formula; space group; case; theory; remark; formation enthalpy [eV]
HfMoN2; P-6m2, #187; neutral missing Hf atom, 32-atom cell, from the pure elements; DFT-PBEsol; -; 3.5
Sn3SSe2; P-3m1, #164; neutral missing S atom, 24-atom cell, from the pure elements; DFT (LDA); doubtful; 2.3
sodium iron arsenide; P4/nmm, #129; neutral missing Fe atom, 24-atom cell, from the pure elements; DFT-PBEsol; -; 0.8
SnGe2SiO8; Pmmm; neutral O vacancy (next to 1 Si), 36-atom cell, from the pure elements; MACE-MPA-0 (machine-learned potential); -; 4.1